single silver adatom at an A-type step, with its square microfacet, on Pd(111) by r2SCAN+rVV10 (remark: the slab's magnetism may be an artefact) → energy change on moving from the terrace to the foot of the step -0.675 eV
single tin adatom at an A-type step, with its square microfacet, on Rh(111) by r2SCAN+rVV10 (remark: the slab's magnetism may be an artefact) → energy change on moving from the terrace to the foot of the step -1.056 eV
single Zn adatom at a close-packed step of fcc Co(100) by r2SCAN+rVV10 → energy change on moving from the terrace to the foot of the step -0.611 eV
In monomer at a close-packed step on Ni(100) by r2SCAN+rVV10 → energy change on moving from the terrace to the foot of the step -0.370 eV
adsorbed Ni monomer at a type-B step (triangular microfacet) on Mg(0001) by DFT-PBEsol (remark: the adatom is metastable, as it's lower once it enters or rearranges the surface) → energy change on moving from the terrace to the foot of the step -0.958 eV
Fe monomer at a close-packed step on Ag(100) by DFT-PBEsol (remark: the adatom is metastable, as it's lower once it enters or rearranges the surface) → energy change on moving from the terrace to the foot of the step -0.381 eV
Zr monomer at a close-packed step on Mo(110) by RPBE → energy change on moving from the terrace to the foot of the step -0.899 eV
adsorbed Ru monomer at a type-B step (triangular microfacet) on Hf(0001) by RPBE (remark: the adatom is metastable, as it's lower once it enters or rearranges the surface) → energy change on moving from the terrace to the foot of the step -0.747 eV
Ir monomer at a close-packed step on Au(100) by r2SCAN+rVV10 (remark: the adatom is metastable, as it's lower once it enters or rearranges the surface; functionals disagree on its spin) → energy change on moving from the terrace to the foot of the step -0.249 eV
a single Pd adatom at a B step (with a triangular microfacet) of Cu(111) by r2SCAN+rVV10 → energy change on moving from the terrace to the foot of the step -0.875 eV